Relaxed structures from a DFT study of Cu on Al's site at the Al core of the 30° Shockley partial in AlAs (F-43m)

They can include metastable forms and reference structures, such as a clean host or a free molecule. Learned potentials proposed many of the starting structures, and made any amorphous part.

The defect in the dipole's cell (Al287As288Cu, charge -2), relaxed in r2SCAN:
576
Lattice="21.4726 -19.6914 0.9582 20.3661 19.6914 -0.876 0 0 16.0645" pbc="T T T"
As 12.514 9.412 -0.378
Al 14.849 10.226 -0.258
Al 28.78 10.278 -0.311
As 17.215 6.137 -0.207
As 24.196 6.141 -0.169
Al 19.538 6.953 -0.171
Al 26.507 6.968 -0.224
As 19.518 9.413 -0.189
As 26.476 9.425 -0.232
Al 21.84 10.235 -0.181
As 14.874 12.69 -0.236
Al 17.206 13.511 -0.16
Al 24.171 13.523 -0.176
As 21.954 2.86 -0.087
Al 17.27 3.675 -0.137
Al 24.263 3.682 -0.108
As 21.85 12.694 -0.15
As 17.266 15.971 -0.075
As 24.215 15.98 -0.101
Al 15.086 0.402 0.035
Al 22.085 0.403 0.036
Al 19.603 16.803 -0.047
As 12.785 -0.418 0.099
Al 29.156 0.434 0.055
Al 26.926 -2.858 0.243
Al 12.937 -2.865 0.262
As 29.344 -6.958 0.385
As 31.7 -3.595 0.391
Al 10.694 -6.102 0.466
Al 31.669 -6.077 0.478
As 10.634 -3.644 0.473
As 8.401 -6.97 0.597
Al 6.174 -2.877 0.718
Al 34.074 -2.816 0.781
As 6.357 -0.419 0.855
Al 4.062 0.414 0.94
As 34.243 -0.405 1.085
As 41.248 -0.425 1.068
Al 38.955 0.406 1.119
As 4.253 2.876 1.196
Al 6.613 3.674 1.268
Al 34.535 3.784 1.443
As 6.659 6.143 1.365
As 34.606 6.228 1.493
Al 9.006 6.923 1.544
Al 11.346 10.257 1.607
Cu 32.285 0.674 1.708
As 11.404 2.792 1.662
As 32.286 2.986 1.661
As 13.699 6.119 1.707
Al 29.964 7.024 1.657
As 29.941 9.469 1.676
Al 13.729 3.646 1.783
Al 27.721 3.698 1.829
As 20.711 6.136 1.844
As 27.668 6.158 1.777
Al 16.028 6.942 1.788
Al 23.027 6.956 1.836
As 16.02 9.407 1.762
As 22.999 9.413 1.823
Al 18.349 10.227 1.816
Al 25.315 10.238 1.785
As 18.368 12.689 1.847
As 25.311 12.691 1.821
As 18.46 2.861 1.889
As 25.424 2.86 1.905
Al 20.775 3.677 1.906
Al 20.694 13.514 1.867
As 20.75 15.974 1.948
Al 23.078 16.813 1.929
As 16.3 -0.416 2.043
As 23.275 -0.419 2.047
Al 18.599 0.405 2.026
Al 25.583 0.401 2.023
As 30.276 -0.384 2.123
Al 11.592 0.35 2.13
As 18.759 -16.819 2.188
Al 21.076 -15.99 2.158
As 21.146 -13.527 2.238
Al 21.145 -6.144 2.245
As 21.089 -3.688 2.176
Al 16.416 -2.87 2.186
Al 23.405 -2.875 2.185
Al 16.543 -12.671 2.291
Al 23.471 -12.709 2.251
As 16.543 -10.22 2.319
As 23.494 -10.247 2.278
Al 18.854 -9.411 2.276
Al 25.823 -9.438 2.324
As 18.83 -6.957 2.258
As 25.816 -6.975 2.298
Al 14.174 -6.145 2.325
As 14.118 -3.696 2.262
As 28.115 -3.694 2.281
Al 30.434 -2.803 2.332
Al 11.889 -9.41 2.432
As 11.864 -6.96 2.444
Al 28.144 -6.152 2.368
As 30.496 -10.285 2.465
As 32.835 -6.954 2.515
Al 7.256 -6.167 2.631
Al 9.562 -2.845 2.593
Al 35.178 -6.164 2.72
As 7.271 -3.727 2.709
As 35.227 -3.703 2.795
Al 37.575 -2.88 2.892
As 2.872 -0.413 2.939
Al 7.49 0.403 2.923
Al 0.572 0.414 3.002
As 37.751 -0.419 3.097
Al 35.446 0.423 3.052
As 9.647 -0.525 3.236
As 7.769 2.855 3.291
As 35.672 2.876 3.401
Al 33.432 7.012 3.51
Al 10.154 3.571 3.599
Al 31.116 3.818 3.596
As 10.173 6.067 3.586
As 12.512 9.407 3.639
As 31.106 6.254 3.666
Al 12.502 6.925 3.69
Al 28.781 10.255 3.702
As 14.954 2.843 3.822
As 28.863 2.884 3.844
As 17.215 6.133 3.809
As 24.193 6.138 3.843
Al 19.538 6.949 3.845
Al 26.502 6.967 3.787
As 19.517 9.409 3.827
As 26.472 9.42 3.784
Al 14.844 10.227 3.759
Al 21.838 10.23 3.835
As 14.868 12.696 3.781
Al 24.165 13.516 3.842
As 21.95 2.858 3.924
Al 17.271 3.673 3.878
Al 24.254 3.68 3.901
As 21.846 12.689 3.867
Al 17.202 13.512 3.854
As 17.257 15.975 3.937
As 24.203 15.974 3.922
As 19.793 -0.418 4.038
Al 22.092 0.401 4.034
Al 28.973 0.418 3.977
Al 19.594 16.806 3.965
As 12.897 -0.443 4.134
As 26.692 -0.426 4.079
Al 15.169 0.389 4.067
As 22.224 -16.814 4.158
Al 17.609 -15.989 4.207
Al 24.562 -15.994 4.17
As 17.604 -3.693 4.191
As 24.582 -3.7 4.217
Al 19.909 -2.873 4.169
Al 26.905 -2.878 4.249
As 17.674 -13.525 4.285
As 24.629 -13.529 4.258
Al 19.989 -12.705 4.253
Al 26.967 -12.722 4.327
As 26.994 -10.253 4.346
As 20.006 -10.243 4.282
Al 15.373 -9.419 4.334
Al 22.327 -9.428 4.283
As 15.351 -6.969 4.319
As 22.311 -6.969 4.262
Al 24.635 -6.159 4.291
Al 17.658 -6.147 4.263
Al 12.978 -2.891 4.294
As 13.062 -10.236 4.414
As 29.338 -6.962 4.403
As 31.682 -3.625 4.4
Al 29.33 -9.44 4.451
Al 10.732 -6.205 4.504
Al 31.669 -6.108 4.497
As 10.71 -3.777 4.54
As 8.408 -6.995 4.615
Al 6.154 -2.874 4.742
Al 34.04 -2.879 4.791
As 6.274 -0.411 4.909
Al 4 0.42 4.986
As 34.3 -0.414 5.103
As 41.208 -0.418 5.068
Al 38.905 0.415 5.12
As 4.238 2.879 5.224
Al 6.598 3.678 5.292
Al 32.19 0.664 5.405
Al 34.582 3.752 5.433
As 6.653 6.145 5.391
As 34.583 6.197 5.504
As 32.248 3.04 5.629
Al 9.003 6.92 5.561
Al 11.346 10.251 5.625
As 11.388 2.757 5.672
As 13.692 6.1 5.721
Al 29.947 7.022 5.685
As 29.939 9.46 5.698
Al 13.726 3.622 5.794
Al 27.697 3.703 5.836
As 27.654 6.158 5.795
Al 16.023 6.932 5.802
As 16.017 9.399 5.775
As 22.996 9.406 5.84
Al 18.345 10.221 5.83
Al 25.311 10.224 5.803
As 25.301 12.675 5.837
As 18.472 2.86 5.902
As 25.405 2.861 5.921
Al 20.783 3.677 5.923
As 20.713 6.134 5.859
Al 23.029 6.95 5.852
As 18.363 12.683 5.858
Al 20.688 13.508 5.881
Al 23.058 16.809 5.944
As 30.154 -0.416 6.046
Al 18.654 0.407 6.045
As 20.735 15.968 5.958
As 16.379 -0.428 6.061
As 23.233 -0.427 6.071
Al 11.604 0.312 6.106
Al 25.522 0.404 6.056
As 18.742 -16.815 6.206
Al 21.066 -15.989 6.175
As 21.08 -3.695 6.193
Al 16.454 -2.883 6.203
Al 23.393 -2.881 6.204
As 21.139 -13.526 6.255
Al 16.529 -12.69 6.304
Al 23.467 -12.709 6.267
As 16.53 -10.237 6.335
As 23.491 -10.245 6.295
Al 18.844 -9.422 6.292
Al 25.822 -9.437 6.346
As 18.823 -6.966 6.274
As 25.816 -6.971 6.317
Al 14.198 -6.176 6.342
Al 21.137 -6.152 6.262
As 14.167 -3.728 6.277
As 28.109 -3.683 6.301
Al 11.907 -9.478 6.45
Al 28.146 -6.151 6.388
Al 30.447 -2.863 6.356
As 30.495 -10.288 6.483
As 11.911 -7.051 6.461
As 32.835 -6.959 6.537
Al 7.247 -6.202 6.642
Al 9.564 -3.024 6.602
Al 35.173 -6.154 6.737
As 7.24 -3.762 6.725
As 35.21 -3.681 6.824
Al 37.567 -2.881 6.908
As 2.811 -0.417 6.96
Al 0.531 0.419 7.006
Al 7.348 0.406 6.987
As 37.706 -0.414 7.111
As 9.538 -0.625 7.219
Al 35.407 0.449 7.218
As 7.774 2.838 7.31
As 35.642 2.9 7.447
Al 33.434 6.984 7.546
Al 10.17 3.567 7.618
As 10.173 6.062 7.6
Al 31.092 3.773 7.691
As 31.108 6.214 7.669
Al 12.504 6.922 7.703
As 12.511 9.404 7.655
Al 28.775 10.247 7.722
As 14.968 2.846 7.832
As 17.219 6.134 7.823
Al 26.499 6.958 7.814
As 19.516 9.408 7.842
As 26.469 9.41 7.803
Al 14.845 10.224 7.769
As 14.868 12.693 7.788
As 21.953 2.857 7.947
As 28.834 2.887 7.853
Al 17.284 3.675 7.89
Al 24.258 3.68 7.931
As 24.19 6.136 7.865
Al 19.541 6.949 7.86
Al 21.837 10.227 7.851
As 21.84 12.685 7.882
Al 17.203 13.508 7.866
Al 24.158 13.509 7.857
As 17.256 15.969 7.945
As 24.183 15.965 7.933
Al 15.219 0.395 8.044
Al 28.971 0.443 8.021
Al 19.589 16.804 7.977
As 12.967 -0.465 8.063
As 19.798 -0.42 8.079
As 26.692 -0.422 8.071
Al 22.091 0.401 8.074
As 22.213 -16.811 8.174
Al 17.598 -15.985 8.229
Al 24.55 -15.986 8.192
As 17.614 -3.7 8.221
As 24.577 -3.698 8.234
Al 19.916 -2.875 8.195
As 17.662 -13.523 8.305
As 24.624 -13.524 8.277
Al 19.981 -12.705 8.27
As 20 -10.243 8.299
Al 22.322 -9.429 8.3
As 15.357 -6.982 8.348
As 22.307 -6.968 8.28
Al 17.663 -6.154 8.287
Al 24.631 -6.158 8.309
Al 13.015 -2.919 8.287
Al 26.899 -2.874 8.276
Al 26.966 -12.728 8.354
As 13.066 -10.266 8.449
As 26.994 -10.257 8.367
Al 15.372 -9.434 8.358
As 29.338 -6.962 8.422
As 31.688 -3.615 8.431
Al 29.33 -9.442 8.469
Al 10.755 -6.305 8.49
Al 31.669 -6.103 8.515
As 10.781 -3.901 8.496
As 8.407 -7.007 8.63
Al 6.126 -2.883 8.756
Al 34.045 -2.82 8.841
As 6.176 -0.421 8.958
Al 3.928 0.43 9.003
As 41.203 -0.422 9.074
Al 38.915 0.415 9.12
As 34.183 -0.366 9.199
As 4.234 2.881 9.24
Al 6.611 3.647 9.326
As 6.657 6.122 9.412
Al 34.537 3.755 9.501
As 34.583 6.201 9.546
Al 9.004 6.914 9.579
Al 11.345 10.252 9.641
As 11.443 2.799 9.684
As 32.229 3.021 9.672
As 13.708 6.127 9.735
Al 29.955 7.011 9.699
As 29.943 9.452 9.709
As 9.602 -0.632 9.803
Al 13.762 3.661 9.806
As 27.663 6.147 9.816
Al 16.036 6.946 9.816
As 16.022 9.409 9.788
Al 18.349 10.227 9.847
Al 25.313 10.23 9.82
As 25.308 12.683 9.849
As 18.47 2.862 9.922
As 25.421 2.858 9.947
Al 20.783 3.678 9.943
Al 27.72 3.689 9.895
As 20.714 6.136 9.878
Al 23.029 6.953 9.874
As 22.998 9.41 9.857
As 18.362 12.688 9.875
Al 20.686 13.51 9.897
As 30.075 -0.434 10.014
Al 11.805 0.369 10.034
As 20.728 15.969 9.974
Al 23.049 16.806 9.959
As 16.35 -0.421 10.088
As 23.257 -0.423 10.099
Al 18.636 0.407 10.073
Al 25.556 0.402 10.086
As 18.737 -16.816 10.218
Al 21.058 -15.985 10.19
As 21.084 -3.692 10.219
Al 16.451 -2.877 10.223
Al 23.398 -2.879 10.228
As 21.135 -13.524 10.27
Al 16.527 -12.688 10.333
Al 23.461 -12.707 10.285
As 23.487 -10.245 10.312
Al 18.845 -9.421 10.314
As 18.825 -6.964 10.3
As 25.81 -6.976 10.333
Al 21.139 -6.15 10.284
As 14.164 -3.719 10.302
As 28.094 -3.697 10.319
As 16.531 -10.234 10.362
Al 25.819 -9.438 10.363
Al 14.194 -6.171 10.361
Al 28.139 -6.157 10.407
Al 9.596 -3.02 10.449
Al 30.416 -2.843 10.367
Al 32.209 0.672 10.356
As 30.496 -10.291 10.498
Al 11.909 -9.476 10.481
As 11.908 -7.046 10.496
As 32.838 -6.957 10.552
Al 7.254 -6.183 10.654
Al 35.182 -6.163 10.748
As 7.264 -3.739 10.723
As 35.236 -3.7 10.826
Al 37.59 -2.887 10.925
Al 7.547 0.335 10.921
As 2.775 -0.421 10.977
Al 0.506 0.423 11.027
As 37.804 -0.431 11.122
Al 35.507 0.377 11.2
As 7.831 2.788 11.32
As 35.659 2.855 11.459
Al 10.201 3.569 11.64
As 10.184 6.064 11.613
Al 33.433 7.014 11.58
Al 31.15 3.829 11.731
As 31.106 6.263 11.702
Al 12.51 6.93 11.72
As 12.514 9.41 11.671
Al 28.782 10.257 11.733
As 17.219 6.139 11.84
Al 26.507 6.962 11.832
As 26.475 9.417 11.818
Al 14.849 10.226 11.786
As 14.872 12.691 11.806
As 14.963 2.858 11.852
As 28.896 2.862 11.885
Al 17.281 3.679 11.909
As 24.196 6.136 11.882
Al 19.541 6.953 11.878
As 19.518 9.412 11.859
Al 21.839 10.232 11.867
As 21.844 12.691 11.897
Al 17.204 13.51 11.887
Al 24.163 13.518 11.869
As 24.199 15.973 11.938
As 21.955 2.858 11.966
Al 24.263 3.678 11.952
As 17.262 15.969 11.973
Al 19.596 16.805 12.001
As 12.88 -0.435 12.112
As 19.792 -0.414 12.104
As 26.708 -0.421 12.117
Al 15.156 0.402 12.063
Al 22.097 0.403 12.098
Al 29.011 0.386 12.075
As 22.208 -16.808 12.187
Al 17.594 -15.993 12.247
Al 24.549 -15.984 12.207
As 17.604 -3.688 12.246
Al 19.91 -2.87 12.216
As 17.668 -13.528 12.324
As 24.624 -13.522 12.291
Al 19.983 -12.706 12.289
As 20.003 -10.244 12.318
Al 22.324 -9.427 12.319
As 22.311 -6.968 12.299
Al 24.634 -6.155 12.328
Al 17.658 -6.143 12.308
As 24.582 -3.697 12.255
Al 12.98 -2.891 12.29
Al 26.904 -2.872 12.301
Al 26.968 -12.729 12.367
As 26.998 -10.256 12.38
Al 15.372 -9.415 12.382
As 15.35 -6.963 12.374
As 29.346 -6.956 12.435
As 31.705 -3.593 12.431
As 13.064 -10.234 12.488
Al 29.333 -9.437 12.484
Al 10.733 -6.203 12.49
Al 31.675 -6.085 12.527
As 10.716 -3.772 12.478
As 8.411 -6.992 12.64
Al 6.147 -2.866 12.764
Al 34.089 -2.854 12.844
As 6.234 -0.406 12.889
Al 3.967 0.422 12.973
Al 32.297 0.669 12.959
As 41.229 -0.423 13.117
As 34.443 -0.447 13.245
Al 38.941 0.414 13.164
As 4.247 2.876 13.242
Al 6.63 3.631 13.322
As 6.664 6.113 13.414
Al 34.573 3.753 13.504
As 34.599 6.203 13.556
Al 9.007 6.915 13.59
As 11.436 2.806 13.712
As 32.285 3.006 13.709
Al 29.957 7.036 13.73
As 29.939 9.478 13.734
Al 11.344 10.258 13.656
As 9.459 -0.552 13.771
Al 13.749 3.663 13.828
As 13.707 6.131 13.753
As 27.67 6.149 13.831
Al 16.035 6.949 13.834
As 16.024 9.412 13.807
Al 25.315 10.236 13.834
As 18.462 2.863 13.94
Al 27.74 3.685 13.891
As 20.713 6.136 13.894
Al 23.029 6.955 13.887
As 22.999 9.412 13.872
Al 18.351 10.23 13.864
As 18.369 12.691 13.894
As 25.308 12.688 13.863
Al 20.695 13.515 13.914
As 25.434 2.861 13.963
Al 20.777 3.678 13.959
As 20.749 15.975 13.993
Al 23.077 16.812 13.974
As 16.295 -0.409 14.111
As 23.272 -0.418 14.122
As 30.306 -0.352 14.073
Al 11.637 0.355 14.086
Al 18.598 0.408 14.088
Al 25.579 0.404 14.122
As 18.744 -16.814 14.237
Al 21.063 -15.986 14.208
As 21.086 -3.688 14.234
Al 16.421 -2.864 14.241
Al 23.401 -2.874 14.245
As 21.143 -13.524 14.287
Al 16.535 -12.681 14.348
Al 23.468 -12.704 14.302
As 23.496 -10.241 14.328
Al 18.849 -9.415 14.33
As 18.827 -6.959 14.315
As 25.826 -6.963 14.347
Al 21.142 -6.145 14.3
As 14.122 -3.686 14.322
As 28.135 -3.668 14.331
As 16.537 -10.227 14.377
Al 25.827 -9.428 14.375
Al 14.174 -6.138 14.381
Al 28.156 -6.134 14.42
Al 30.467 -2.792 14.381
As 30.497 -10.291 14.512
Al 11.89 -9.405 14.501
As 11.867 -6.956 14.519
Al 9.545 -2.853 14.467
As 32.835 -6.952 14.568
Al 7.253 -6.172 14.665
As 7.264 -3.735 14.732
Al 35.182 -6.172 14.768
As 35.237 -3.72 14.855
Al 37.582 -2.882 14.948
Al 7.545 0.372 14.899
As 2.857 -0.415 14.997
Al 0.566 0.416 15.055
As 37.81 -0.428 15.16
Al 35.523 0.418 15.285
As 7.809 2.82 15.346
As 35.675 2.888 15.489
Al 10.181 3.583 15.65
As 10.18 6.075 15.632
Al 33.433 7.022 15.578
As 31.122 6.225 15.703
Al 12.508 6.932 15.738
Al 31.163 3.772 15.762
As 14.95 2.858 15.872
As 28.892 2.881 15.901
As 19.781 -0.414 16.104
As 26.815 -0.401 16.121
As 22.224 -16.811 16.201
Al 24.563 -15.992 16.215
Al 19.903 -2.869 16.226
Al 17.607 -15.984 16.268
As 17.68 -13.52 16.338
As 24.631 -13.528 16.305
Al 19.993 -12.7 16.304
As 20.012 -10.239 16.332
Al 22.331 -9.422 16.332
As 22.32 -6.962 16.311
Al 17.654 -6.141 16.318
Al 24.644 -6.147 16.34
As 17.595 -3.686 16.252
As 24.6 -3.686 16.265
Al 26.972 -12.728 16.369
As 26.999 -10.256 16.39
Al 15.37 -9.409 16.39
As 15.344 -6.957 16.378
As 13.059 -10.22 16.481
Al 29.333 -9.437 16.497
